Simulation summary

r2SCAN ΔSCF on r2SCAN+rVV10 geometries predicts that a surface C atom (bonded to 3 H, and to C of the adsorbate; 1.2 Å above the adsorbate-free surface's top heavy atom) beside reacted acetone (turned into C4H9O (with CH3 from the slab, on Si)) on amorphous SiO2 with surface densities of 2.1 OSi(CH3)3 and 2.1 OH per nm² (adsorption density 0.69 nm⁻²) (remark: its lab check passed, but had no case like this; one small patch, and a learned potential made the glass; the surface is metastable, as it has a lower form; other products may be lower) has a C 1s binding energy (referenced to the vacuum level of the adsorbate-free surface, calibrated to one measured line) of 289.50 eV.
PBEsol ΔSCF on r2SCAN+rVV10 geometries predicts that a C atom (in C4H10NSi; bonded to 3 H and C; one of 2 alike) of reacted SiH3(NEt2) (split into C4H10NSi (on Rh) and 3 × H (on Rh)) on bare Rh(111) slab (adsorption density 1.01 nm⁻²) (remark: its lab check passed, but had no case like this; other products may be lower; the hole is probably overscreened in this small cell; a charge-transfer final state, so the main line may lie higher) has a C 1s core-level binding energy (CLBE, Fermi-level reference, aligned to one measured peak) of 284.54 eV.
r2SCAN ΔSCF on r2SCAN+rVV10 geometries predicts that a C atom (bonded to N and 3 C; one of 2 alike) of intact adsorbed W(NtBu)2(NMe2)2 on hydroxylated monoclinic HfO2(-111), with 2.3 terminal OH and 2.3 bridging OH per nm² (coverage 0.57 per nm²) (remark: its lab check passed, but had no case like this; at best metastable, as a reacted form is lower) has a C 1s binding energy (referenced to the vacuum level of the adsorbate-free surface, calibrated to one measured line) of 291.09 eV.
PBEsol ΔSCF on r2SCAN+rVV10 geometries gives a C atom (in C12H9Co2O6; bonded to 3 H and C; one of 3 alike) of reacted dicobalt hexacarbonyl tert-butylacetylene (split into C12H9Co2O6 (on N and Si) and H (on N)) on beta-Si3N4 (0001) (clean surface) (adsorption density 0.67 nm⁻²) (remark: its lab check passed, but had no case like this; the surface is metastable, as it has a lower form; other products may be lower) a C 1s binding energy (referenced to the vacuum level of the adsorbate-free surface, calibrated to one measured line) of 289.85 eV.